DFT results

crystal & space group & method & single-crystal elastic constant C13 [GPa] & single-crystal elastic constant C33 [GPa] & single-crystal elastic constant C44 [GPa] & Hill-averaged Poisson ratio & estimated Vickers hardness (empirical correlation) [GPa] & aggregate compressional wave velocity VP [km s⁻¹] \\
\hline
ordered Sn0.5Si0.5C & I-42d, tetragonal & GGA-PBE & 110.2 & 272.6 & 166.8 & 0.195 & 19.10 & 7.853 \\